DFT results

According to r2SCAN+D3(BJ), 1T-NbS2 (space group P-3m1) (-1.5% uniaxial strain along [0001]) has a density of states within about 0.2 eV of the Fermi energy of 0.604 states/eV per atom and an average band velocity magnitude at EF of 4.519 10⁵ m/s.
At the r²SCAN level, hexagonal V3WC2N2 (space group P-6m2) (on the lattice of CrV3C2N2) shows a density of states within about 0.2 eV of the Fermi energy of 0.766 states/eV per atom.
At the GGA-PBEsol level, HfZrAl (space group P63/mmc) shows a density of states within about 0.2 eV of the Fermi energy of 0.944 states/eV per atom, an isotropic shear modulus μ (Hill approximation) of 60.05 GPa, a polycrystalline Young's modulus (Hill) of 153.3 GPa, a single-crystal elastic constant C11 of 197.9 GPa, a single-crystal elastic constant C12 of 96.17 GPa and a single-crystal elastic constant C13 of 60.82 GPa.
According to r²SCAN, tetragonal Cu3Pd4Ge (space group I4/mmm) (-1.2% biaxial strain in the (001) plane) has a density of states within about 0.2 eV of the Fermi energy of 0.331 states/eV per atom, a total energy per atom referenced to zero strain of 2.161 meV/atom and a ⟨σ∥⟩ (tension positive) of -1.664 GPa.